DFT results

A sheet of NbSSe (-0.5% biaxial strain in its plane) was studied in PET-OMAD-S (machine-learned potential), where its energy relative to the unstrained cell equals 0.535 meV/atom and its mean in-plane stress, positive in tension equals -0.529 N/m.
A 2D sheet of GeBi2Te4 (+1% biaxial strain in its plane) was studied in MACE-MPA-0 (machine-learned potential), where its energy relative to the unstrained cell equals 1.275 meV/atom and its mean in-plane stress, positive in tension equals 0.855 N/m.
In3AlSb4 [Pm] (+2% uniaxial strain along [100], other dimensions held) was studied in DFT-PBE, where its energy relative to the unstrained cell equals 2.908 meV/atom and its uniaxial stress, positive in tension equals 1.333 GPa.
Within PET-OMAD-S (machine-learned potential), iron sulfarsenide [P2_1/c] (-1.5% biaxial strain in the (001) plane) is found to have an energy relative to the unstrained cell of 7.629 meV/atom and a mean in-plane stress, positive in tension of -6.048 GPa.
TeSe2 [P43212] (+1% biaxial strain in the (110) plane) was studied in DFT-PBE, where its energy relative to the unstrained cell equals 0.327 meV/atom and its mean in-plane stress, positive in tension equals 0.353 GPa.
TiCo2Ni [P4/mmm] (+1.6% biaxial strain in the (100) plane) was studied in EAM (force field), where its energy relative to the unstrained cell equals 2.311 meV/atom and its mean in-plane stress, positive in tension equals 1.744 GPa.
Mo6AgS8 Chevrel phase (-0.75% uniaxial strain along [1-100]) was studied in DFT-PBE, where its energy relative to the unstrained cell equals 0.255 meV/atom and its uniaxial stress, positive in tension equals -0.520 GPa.
scandium indium nitride (ScInN2) [P3m1] (-1.5% biaxial strain in the (0001) plane) was studied in DFT-PBEsol, where its energy relative to the unstrained cell equals 4.673 meV/atom and its mean in-plane stress, positive in tension equals -3.353 GPa.